C10H11BrClNO3 [No. 4]; r2SCAN+rVV10; elastic constant (C11): 15.7 GPa; elastic constant (C12): 10.7 GPa; elastic constant (C13): 12.7 GPa; elastic constant (C22): 39.1 GPa; elastic constant (C23): 9.8 GPa; elastic constant (C33): 31.1 GPa
Sr3In3Sn2 intermetallic [No. 63]; r²SCAN; mean Bader charge (Sr): 1.32 e; mean Bader charge (In): -0.66 e; mean Bader charge (Sn): -0.99 e
CaCuZn2 intermetallic [No. 63]; r²SCAN; calculated band gap: 0.00 eV
K2LaPuO4 (potassium lanthanum plutonium oxide) [No. 10]; r2SCAN+U; energy of formation: -2.86 eV/atom
SrRh6Ge3Si [No. 187]; r²SCAN; nearest neighbours (Rh–Si): 2.44 Å; nearest neighbours (Rh–Ge): 2.51 Å; nearest neighbours (Sr–Ge): 3.13 Å
Ba2NpO2(PO4)2 [No. 12]; r2SCAN+U; field gradient Vzz (Ba): 7.69 ×10²¹ V/m²; field gradient's asymmetry (Ba): 0.19; quadrupole coupling size (Ba): 43.9 MHz; highest NQR line (Ba): 22.1 MHz; field gradient Vzz (P): -2.91 ×10²¹ V/m²; field gradient's asymmetry (P): 0.83
Ba2MgPd4In3 intermetallic [No. 115]; r²SCAN; interband ε2 (0.5 eV): 55; interband ε2 (0.75 eV): 37; interband ε2 (1 eV): 33; interband ε2 (1.25 eV): 27; interband ε2 (1.5 eV): 20; interband ε2 (2 eV): 11
Pd6Au5As (palladium gold arsenide) [No. 71]; r²SCAN; interband ε2 (3 eV): 10; interband ε2 (5 eV): 6.3
C7H8Br2Pd [Pnma]; r2SCAN+rVV10 shifted to the HSE06 gap; refractive index at 589 nm (along a): 2.08; refractive index at 589 nm (along b): 1.89; refractive index at 589 nm (along c): 2.21
TiNi4Rh [F-43m]; r²SCAN; states at the Fermi level per eV per atom of its element (Ti 3d): 0.62; states at the Fermi level per eV per atom of its element (Ni 3d): 0.82; states at the Fermi level per eV per atom of its element (Rh 4d): 0.90
body-centered cubic elemental tin; r²SCAN; permittivity at 633 nm (ε1): -41; permittivity at 633 nm (ε2): 26
rhodium(IV) oxide [No. 136]; HSE; calculated band gap: 0.00 eV
MgSnP2O7 [No. 14]; r²SCAN; hole mass (along [101]): 2.6 m_e; hole mass (along b): 9.3 m_e; hole mass (at 16° from [10−1]): 14 m_e
YPdCuSn2 intermetallic [No. 119]; r²SCAN; states at Fermi level with spin-orbit coupling: 0.35 per eV per atom
Na4Y3MoO8 (sodium yttrium molybdenum oxide) [No. 166]; r2SCAN+U; electron density of states mass: 1.7 m_e; effective density of conduction states at 300 K: 5.6e+19 per cm³; distance to the next conduction band of its spin: 0.03 eV; hole mass: 2.7 m_e; hole density of states mass: 3.7 m_e; effective density of valence states at 300 K: 1.8e+20 per cm³
KLiTlCl3 (potassium lithium thallium chloride) [No. 11]; r2SCAN+rVV10; mean electron mass: 1.30 m_e